With DFT-PBEsol, we obtain for Si4 Ti1 V1 (F222, #22) ((001)-plane biaxial strain: -1.5%) a volume of 12.8 Å³ per atom. Calculations on Ge1 O8 Sn3 (C222, #21) with SG4 yield a hole mass (harmonic mean over directions) of 3.063 m_e. With PET-OMAD-S (machine-learned potential), we obtain for Al2 Ga1 Zr1 (I4/mmm, #139) a shear modulus (Hill average) of 74.70 GPa, a Young's modulus (Hill average) of 179.3 GPa, an elastic constant C11 of 184.4 GPa, an elastic constant C12 of 98.15 GPa, an elastic constant C13 of 38.13 GPa and an elastic constant C33 of 187.0 GPa. With DFT (LDA), we obtain for CaO2 (Fm-3m) a volume of 13.1 Å³ per atom.